LAK on r2SCAN geometries run on amorphous Ga-Zn oxide (Ga:Zn = 1:5), Zn atom (neighbours O at 1.88, 1.91 and 1.96 Å; nearest metal Zn at 2.99 Å; 2.03 Å from the defect) at an O vacancy (charge +1; the missing O was bonded to 1 Ga and 2 Zn; nearest metals Ga at 1.7 Å, Zn at 1.9 Å, Zn at 2.0 Å, Ga at 3.1 Å and Zn at 3.2 Å) (remark: a learned potential made the glass; this form is never the stable one in HSE06) finished: s-projected atomic spin population (PAW sphere) = 0.001 electrons, l = 1 projected spin population in the atom's PAW augmentation sphere = 0.014 electrons, net spin of d character in the atom's projector augmented-wave sphere = 0.016 electrons
r2SCAN-D4/SMD//B3LYP-D4 with no outer waters run on aqueous conversion of [TiCl(H2O)5]³⁺ (octahedral, singlet) to [TiCl(H2O)6]³⁺ (pentagonal bipyramidal, singlet), balanced by liquid water (remark: not checked against measurements) finished: standard ΔG at 25 °C = -2.0 kJ/mol
PBE0-D3(BJ)//ωB97X-D3(BJ) run on gas-phase reaction e + RuOI → RuI + O⁺ + 2e (remark: not checked against measurements; a ground state's spin is unsure) finished: thermodynamic threshold energy at 0 K = 18.47 eV
binary-encounter-Bethe (BEB) theory on Hartree-Fock orbitals with an ωB97M-V threshold run on gaseous SiMe3(CH2tBu), name: trimethyl(neopentyl)silane (remark: not checked against measurements) finished: total electron ionization cross section at 10 eV = 0.0389 Å², total electron ionization cross section at 12 eV = 0.435 Å², total electron ionization cross section at 15 eV = 2.32 Å², total electron ionization cross section at 20 eV = 8.11 Å², total electron ionization cross section at 30 eV = 16.6 Å², total electron ionization cross section at 50 eV = 23.6 Å²
r2SCAN-D4//ωB97X-D3(BJ) run on gas-phase dissociative ionization e⁻ + Ru(allyl)2(cod) → Ru(allyl)(cod) + allyl⁺ + 2 e⁻, cod: 1,5-cyclooctadiene (remark: not checked against measurements) finished: thermodynamic threshold energy at 0 K = 10.49 eV
DD-PBE0 on HSE06 geometries run on beta-N4Si3, substitutional Au impurity at the Si site, charge -2, spin 1/2, about C1 symmetry, nucleus: N with 3 Si at 1.72 to 1.75 Å, 4.65 Å from the atom with the most spin finished: isotropic ¹⁴N hfcc = 5.18 MHz, axial part b of the ¹⁴N hyperfine interaction (A∥ = a_iso + 2b) = 1.15 MHz, ¹⁴N NQCC = -2.29 MHz, ∫(ρ↑ − ρ↓) dV over the atom's Voronoi cell = 0.021 electrons
transition-state theory on HSE06-D3(BJ)//r2SCAN+rVV10 run on alpha-cristobalite SiO2 (101) surface, single silanol coverage 4.9 /nm², reaction O-Si(nPr)(OMe)2* + H2O → O-Si(nPr)(OH)(OMe)* + MeOH (co-reactant's ligand exchange; following O-H* + Si(nPr)(OMe)3 → O-Si(nPr)(OMe)2* + MeOH; the grafted Si is bonded to one O of the surface), 1.63 nm² cell (remark: r2SCAN+rVV10 missed its lab check on barriers; a higher saddle may lie on the way) finished: log₁₀ of the rate of crossing the barrier from the gas, per free site, in s⁻¹, at p = 1 Torr and T = 100 °C = -9.0, log₁₀ of the rate of crossing the barrier from the gas, per free site, in s⁻¹, at p = 1 Torr and T = 200 °C = -7.0, log₁₀ of the rate of crossing the barrier from the gas, per free site, in s⁻¹, at p = 1 Torr and T = 300 °C = -5.7, log₁₀ of the rate of crossing the barrier from the gas, per free site, in s⁻¹, at p = 1 Torr and T = 400 °C = -4.8, log10 of the surface reaction rate constant in s⁻¹, starting from the adsorbed state, at 100 °C = -6.3, log10 of the surface reaction rate constant in s⁻¹, starting from the adsorbed state, at 200 °C = -2.6
PBEsol run on Cu [Fm-3m], under a constant hydrostatic tension of 2 GPa, in tension along [111], other stresses relaxed, stress and strain counted from the hydrostatic state finished: tensile stress (true) at 1% extension = 2.18 GPa, tensile stress (true) at 2.5% extension = 5.29 GPa, tensile stress (true) at 5% extension = 9.89 GPa, tensile stress (true) at 7.5% extension = 13.9 GPa, tensile stress (true) at 10% extension = 17.0 GPa
harmonic transition-state theory on optB88-vdW//rev-vdW-DF2 run on carbon-depositing step CNH* → NH* + C* on the (110) face of molybdenum (remark: the same calculation in rev-vdW-DF2 missed its lab check on barriers) finished: log10 of the forward rate coefficient in s⁻¹ at 200 °C = 3.4, log10 of the forward rate coefficient in s⁻¹ at 300 °C = 5.1, log10 of the forward rate coefficient in s⁻¹ at 400 °C = 6.3, base-10 logarithm of the per-site reverse rate constant in s⁻¹ at 300 °C and unit coverages = -4.6
B3LYP-D4/C-PCM run on third TS of the aqueous Si(OSiH3)(OH)2-OSiH3 + HF reaction (Si-O bond-breaking pathway, cluster model of SiO2), 2 further explicit waters, etchant at 1 mol/L, associative path; at this point: Si-O breaks finished: r(Si–O_leaving) = 2.289 Å, imaginary-mode frequency νi (magnitude) = 151 cm^-1
PBE0-D3(BJ)//ωB97X-D3(BJ) run on gas-phase dissociative ionization e⁻ + PhOMe → OPh + CH3⁺ + 2 e⁻, parent molecule: anisole finished: thermodynamic threshold energy at 0 K = 12.63 eV
HSE06 run on 4H-SiC [P63mc], F on C's site next to interstitial O, 4H polytype, charge 0, spin 1/2, on the quasi-cubic site of C, about Cs symmetry, nucleus: F with 2 Si at 1.77 Å, part of the defect, 1.77 Å from the atom with the most spin (remark: probably depends on the cell's size) finished: ∫(ρ↑ − ρ↓) dV over the atom's Voronoi cell = 0.019 electrons, s-projected spin magnetization within the atom's PAW sphere = 0.005 electrons, local p-channel spin population (PAW-sphere projection) = -0.001 electrons
ωB97M-V/SMD//B3LYP-D4 run on H3PO4-promoted aqueous-phase hydrolysis of the Si-N linkage in the Si(OH)3-NHBH2 cluster representing SiBN, 3 further explicit waters, etchant at 1 mol/L, direct path with no adduct (remark: this method missed its lab check; ωB97M-V's Si-N barriers are far below those from measured etch rates) finished: ΔG‡ component at 25 °C from the electronic energy in vacuum = -29.8 kJ/mol, implicit solvation term in ΔG‡ (25 °C) = 56.5 kJ/mol, ΔZPE term of the free-energy barrier ΔG‡ at 25 °C = 12.0 kJ/mol, ΔH‡_thermal (25 °C, excl. ZPE) = -0.1 kJ/mol, entropic component of the activation free energy (−TΔS, 25 °C) = 54.4 kJ/mol
RPBE on rescaled PBEsol geometries run on Co [No. 194], open ledge with line direction [1-100] on the (0001)-oriented surface, unreconstructed, one layer high, from the vicinal (11-26) surface with terraces 3.7 Å wide, mean of two alternating steps (remark: such dipoles came out smaller than the few measured ones) finished: step dipole moment per repeat unit (positive when it reduces the work function) = 0.305 D
LAK on r2SCAN geometries run on amorphous indium gallium zinc oxide with an atomic ratio of In:Ga:Zn = 1:1:2, Zn atom (bonded to 3 O; to 4 O without the defect; 2.19 Å from the defect) at an O vacancy (charge 0; the missing O was bonded to 1 In and 2 Zn; nearest metals In at 1.8 Å, Zn at 1.8 Å, Zn at 2.2 Å, Zn at 2.8 Å and In at 3.4 Å) (remark: such values missed their lab check; a learned potential made the glass) finished: ⁶⁷Zn quadrupole coupling C_Q (eQV_zz/h) = 21.6 MHz
HSE06 run on cubic BN, Al interstitial defect (remark: a lower state may be missing; the guest may have taken a host atom's site; not converged with the cell's size; the host's gap may be too narrow; this method missed its lab check) finished: charge-state transition level (0/-) referenced to the VBM = 4.74 eV, charge-state transition level (0/-) under the CBM = 1.05 eV
HISS run on an O vacancy with added H near the interface of amorphous SiO2 on amorphous InGaZnO4 (model 2), 3.4 Å into the amorphous InGaZnO4 from interface 2 (remark: one site in one model; a metastable level in HSE06; the glass itself may hold the carrier; the passivant doesn't stay bonded at the defect; includes a wider rearrangement of the stack; its depth differs with its charge; the same calculation in HSE06 missed its lab check) finished: Et − Ev (+3/+2), a-InGaZnO4 = 3.13 eV
LDA run on rutile TiO2 with 2 Al_Ti and 1 V_O per 8-f.u. cell, lowest arrangement found, (100) film at -2% biaxial strain, space group P1, the ideal rutile cell's axes (remark: the same calculation in r2SCAN+rVV10 missed its lab check; r2SCAN+rVV10 missed a lab check of how strain shifts anatase's soft mode; undoped rutile TiO2 comes out much too soft) finished: frequency of the a-polarised soft phonon = 118 cm^-1, soft-mode frequency ωs in the b direction = 118 cm^-1, polar soft-mode frequency ωSM along c = 167 cm^-1, soft-mode fraction of the ionic dielectric constant along a = 0.16, fraction of the b-axis ionic permittivity due to the soft mode = 0.15, relative weight of the soft mode in the phonon part of the permittivity (E ∥ c) = 0.42
ωB97M-V with measured sublimation enthalpies run on reaction Ru(PF3)5(g) + 15 chd(g) → Ru(s) + 15 C6H6(g) + 5 PH3(g) + 15 HF(g), chd: 1,3-cyclohexadiene (remark: this method missed its lab check) finished: ΔrH(298 K) = 6.02 eV
PBEsol run on Ni adatom on Si-terminated fluorite NiSi2(111), ideal cut, lowest-energy termination (remark: the same calculation in r2SCAN missed its lab check on pure metals' adatoms; which defect holds an off-stoichiometry is unsure; a lower path may exist; this ideal face wouldn't be stable in equilibrium) finished: Arrhenius activation energy for diffusion (formation + migration), stoichiometric material at 300 °C = 2.73 eV
ωB97M-V//ωB97X-D3(BJ) run on gaseous RuMeF2, name: difluoro(methyl)ruthenium finished: ground-state spin multiplicity (2S + 1) = 4
rev-vdW-DF2 run on an adlayer of atomic B on Ni(111), 0.85 nm² cell (remark: the surface itself rearranges; lies above a mixture of thinner and denser layers in rev-vdW-DF2) finished: work function of the adsorbate-covered surface at 4.7 per nm² = 4.99 eV, mean Bader partial charge summed over each adsorbate, at 4.7 adsorbates per square nanometer = -0.06 e
LDA run on vacancy-compensated antipolar Pbca-Hf0.5Zr0.5O2 (12.5 cation% Gd, 6.25 cation% Ge, 3.12% of O sites vacant), stress-free, one quasi-random Hf13Zr13Gd4Ge2O62 cell (remark: not checked against measurements) finished: shortest cell edge in the pseudocubic setting = 5.008 Å, middle pseudocubic lattice parameter = 5.068 Å, length of the longest pseudocubic cell edge = 5.198 Å
transition-state theory on r2SCAN+rVV10 run on amorphous HfO2 with 6.7 OH/nm², reaction O-H* + Hf(MeCp)2Me(OMe) → O-Hf(MeCp)2Me* + MeOH (Hf(MeCp)2Me(OMe) = methoxo(methyl)bis(methylcyclopentadienyl)hafnium) at a full inhibitor layer of acetic acid (bound by AcOH + OH* → C2H3O2* + H2O; 6.7 per nm²), less one molecule per cell,, 1.19 nm² cell, gas at 10 Pa (remark: not checked against measurements; a surface atom is drawn up, over an unknown barrier; an unconfirmed saddle; one patch of a glass that a learned potential made; with estimated vibrations) finished: Arrhenius activation energy of the surface reaction starting from the adsorbed state at 250 °C = 1.35 eV, log10 of the frequency factor for reaction of the adsorbed molecule in s⁻¹ at 250 °C = 10.8, log10 of the first-order rate constant for reaction of the adsorbed species, in s⁻¹, at 250 °C = -2.2, log10 of the reverse rate constant in s⁻¹ at 250 °C = 7.5, log10 of the reaction probability at 250 °C = -14.9
r²SCAN run on amorphous indium gallium zinc oxide with an atomic ratio of In:Ga:Zn = 2:1:1, O atom (neighbours Zn at 2.01 Å (which has 4 O), In at 2.17 Å (5 O), In at 2.19 Å (5 O), In at 2.42 Å (5 O); 2.49 Å from the defect) at an O vacancy holding two H (charge 0; as two H on metals; the missing O was bonded to 2 In and 2 Zn; nearest metals Zn at 2.0 Å, In at 2.1 Å, In at 2.2 Å, Zn at 2.5 Å and Zn at 3.4 Å) (remark: such values missed their lab check; a learned potential made the glass) finished: oxygen-17 quadrupolar coupling C_Q = 2.44 MHz, quadrupolar asymmetry parameter ηQ = 0.83
HSE06 ΔSCF on r2SCAN geometries run on amorphous indium gallium zinc oxide with an atomic ratio of In:Ga:Zn = 1:3:2, O atom (neighbours Ga at 1.87 Å (which has 4 O), Ga at 1.88 Å (4 O), Ga at 2.04 Å (5 O)), defect-free, quenched sample 2 (remark: not checked against measurements; a learned potential made the glass) finished: O 1s XPS binding energy shift vs. the mean over O atoms in the defect-free film = 0.57 eV
optB88-vdW//rev-vdW-DF2 run on reaction TiCpCl3(g) + 4 SiH2I2(g) → TiSi2(s) + CpH(g) + 3/2 SiCl2(g) + 1/2 SiI2(g) + 7 HI(g) (remark: this method missed its lab check, putting depositions too far uphill) finished: electronic energy change of the reaction, ΔE = 8.41 eV, Gibbs free energy of reaction at 200 °C and 1 bar partial pressure of each gas = 4.91 eV, Gibbs free energy of reaction at 300 °C and 1 bar partial pressure of each gas = 4.26 eV, Gibbs free energy of reaction at 400 °C and 1 bar partial pressure of each gas = 3.61 eV
HSE06 run on interstitial H near the interface of pseudomorphic Si on Si0.75Ge0.25(001), 8.2 Å into the Si0.75Ge0.25 from interface 1, bonded to 2 Si at charge +1, bonded to 1 Si at charge -1 (remark: one site in one model; a metastable level; this method missed its lab check; includes rebonding) finished: vertical charge transition level above the Si0.75Ge0.25 VBM (charge -1 → 0) = 0.08 eV, lattice relaxation energy following the vertical -1 → 0 transition = 0.22 eV, offset ΔQ of the potential energy minima in the configuration coordinate diagram, 0/-1 = 5.7 amu^½ Å
PBEsol at r2SCAN's lattice run on wurtzite AlN [No. 186], complex formed by a substitutional Sc impurity at the Al site and a H interstitial defect, charge +1, Cs symmetry, local vibrational mode: the 3rd highest of 3, a bend or wag of H across its bond to N finished: vibrational frequency in the harmonic approximation = 949 cm^-1
rev-vdW-DF2 run on vacancy on an inner site of N in free-standing monolayer MoSi2N4 (remark: not checked against measurements) finished: uncharged-defect formation energy (μ from N2 gas) = 4.22 eV
r2SCAN+rVV10//rev-vdW-DF2 run on the reaction Co(CH3N(CH3)CH2CHN(CH3)CH3)Cl2* → CoCl2* + CH3N(CH3)CH2CHN(CH3)CH3* on Al/Co-terminated CoAl(110) (remark: this method puts whole depositions too far uphill; the energy of spin polarization is rev-vdW-DF2's; the slab's lower magnetic state isn't used) finished: reaction energy relative to isolated adsorbed species, without coadsorbate interactions = -0.21 eV
PBEsol run on W [No. 229], S on an interstitial site at the 90° (edge) 1/2⟨111⟩ dislocation, Burgers vector 1/2⟨111⟩, line along ⟨112⟩, glide plane (110), one defect per 7.7 Å of line finished: nearest-neighbor distance of S in the bulk = 2.12 Å, net charge on the sulfur atom from Löwdin population analysis, in the bulk = 0.38 e